rev-vdW-DF2 gives the band of the C-H stretch of CH3 bonded to N (the lower in wavenumber of 2 such; 2 modes per cell) at the reacting site before the step NMe2* → MeN=CH2* + H* (earlier: NMe2 is adsorbed alone) on Mo(110) with no preadsorbed species (1.1 nm² supercell) (remark: not checked against measurements) an infrared intensity per cell for polarization perpendicular to the surface of 11 km/mol.
HSE06 on r2SCAN geometries predicts that an O atom (bonded to 2 Ga and 1 Zn at 1.86 to 1.99 Å) in amorphous indium gallium zinc oxide with an atomic ratio of In:Ga:Zn = 1:1:2 (defect-free, melt-quenched sample 8) (remark: such values missed their lab check; a learned potential made the glass) has a ¹⁷O quadrupolar coupling constant C_Q of 5.40 MHz.
r2SCAN + Landauer transport predicts that Co substituting for Al at the Σ5 (210)[001] symmetric tilt grain boundary in CsCl-type NiAl (1.36 solute atoms per nm²) (remark: this method missed its lab check on pure metals' clean boundaries; what a magnetic solute adds depends strongly on the functional; the functionals differ on the solute's moment; may not be converged) has an additional specific resistance due to the solute of 0.071 fΩ m², a specific resistance of 0.889 fΩ m², a mean reflection coefficient for electrons of 47.5 % and a G/A (Landauer) of 0.5345 ×10¹⁵ S/m².
PBEsol on r2SCAN geometries gives one impact of a neutral 50 eV Ar atom on GaN(0001) at an Cl coverage of 3/4 relative to the outermost Ga atoms (incident along the normal, on a line that passes 1.65 Å from Cl 1.8 Å above the top and 1.91 Å from Cl 1.8 Å above the top, slab at 0 K, at the moment of the greatest force on the projectile) (remark: not checked against measurements; one trajectory, not a mean) a potential energy U, with U = 0 for the slab at rest and the projectile infinitely far away of 24.09 eV.